Calculated properties

The reaction O-H* + HfCpCl3 → O-HfCl3* + CpH (HfCpCl3 = trichloro(cyclopentadienyl)hafnium) at a full inhibitor layer of bis(dimethylamino)dimethylsilane (bound by SiMe2(NMe2)2 + H* → SiC4H12N* + C2H7N; 2.1 per nm²) on amorphous SiO2 with 4.1 OH per nm² (1.45 nm² cell) was studied in ωB97M-V//r2SCAN+rVV10 (remark: not checked against measurements; an unconfirmed saddle; one patch of a glass that a learned potential made; the slab has a lower form), where its E_TS − E(separated reactants) equals 1.21 eV, its ΔE‡ (from the adsorbed state) equals 2.08 eV and its shift of the transition-state energy by the inhibitor, inhibited less uninhibited surface, each at its best site equals 1.09 eV. The reaction [C4H9S]* + Hf(NMe2)4 → NMe2* + [C4H9S]Hf(NMe2)3 (Hf(NMe2)4 = tetrakis(dimethylamido)hafnium) at a full inhibitor layer of butanethiol (bound by BuSH → C4H9S* + ½ H2; 5.7 per nm²) on bare Ru(0001) slab (1.57 nm² supercell) was studied in rev-vdW-DF2//r2SCAN+rVV10 (remark: not checked against measurements; a surface atom is drawn up, over an unknown barrier; an inhibitor lifts off the surface, over an unknown barrier; from a constrained structure, not a true saddle), where its E_TS − E(separated reactants) equals 5.15 eV and its ΔE‡ (from the adsorbed state) equals 5.64 eV. The reaction HfCp(NMe2)3 → C11H22HfN3* + H* (by C-H scission; HfCp(NMe2)3 = (cyclopentadienyl)tris(dimethylamido)hafnium) at a full inhibitor layer of pyrrole (bound by pyrrole → C4H4N* + ½ H2; 4.7 per nm²), less one molecule per cell, on bare W(110) (1.48 nm² cell) was studied in r2SCAN+rVV10 (remark: not checked against measurements), where its E_TS − E(separated reactants) equals -0.23 eV, its ΔE‡ (from the adsorbed state) equals 0.96 eV and its shift of the transition-state energy by the inhibitor, inhibited less uninhibited surface, each at its best site equals 2.98 eV. The reaction O-H* + MoO2Cl2 → O-MoO2Cl* + HCl at a full inhibitor layer of methanesulfonic acid (bound by MeSO3H + OH* → CH3SO3* + H2O; 3.6 per nm²) on OH-terminated amorphous Al2O3 (7.2 OH nm⁻²) (1.11 nm² supercell) was studied in optB88-vdW//r2SCAN+rVV10 (remark: not checked against measurements; one patch of a glass that a learned potential made; the slab has a lower form), where its E_TS − E(separated reactants) equals 0.98 eV, its ΔE‡ (from the adsorbed state) equals 1.91 eV, its reaction energy to the adsorbed products, relative to the separated reactants equals 0.16 eV and its ΔE_rxn (separated reactants → separated products) equals 0.38 eV. Within rev-vdW-DF2//r2SCAN+rVV10, the reaction [C4H10N]H* + RuO4 → [C4H10N]ORuO2(OH)* at a full inhibitor layer of butylamine (bound by BuNH2 → C4H11N*; 1.7 per nm²) on amorphous Si3N4 with 4.3 NH2 and 4.3 NH per nm² (1.16 nm² cell) (remark: not checked against measurements; its edge-sharing tetrahedra may be unusually reactive; its electronic state is in doubt; one patch of a glass that a learned potential made; the slab has a lower form) is found to have an E_TS − E(separated reactants) of -0.12 eV. The reaction O-H* + Ru(tmm)(CO)3 → O-Ru(CO)3(tmm·H)* (Ru(tmm)(CO)3 = tricarbonyl(trimethylenemethane)ruthenium) at a full inhibitor layer of (dimethylamino)trimethylsilane (bound by SiMe3(NMe2) + H* → SiC3H9* + C2H7N; 2.5 per nm²), less one molecule per cell, on OH-terminated amorphous HfO2 (6.7 OH nm⁻²) (1.19 nm² supercell) was studied in ωB97M-V//r2SCAN+rVV10 (remark: not checked against measurements; one patch of a glass that a learned potential made), where its E_TS − E(separated reactants) equals 1.06 eV, its ΔE‡ (from the adsorbed state) equals 1.91 eV, its shift of the transition-state energy by the inhibitor, inhibited less uninhibited surface, each at its best site equals 0.51 eV and its reaction energy to the adsorbed products, relative to the separated reactants equals -0.36 eV.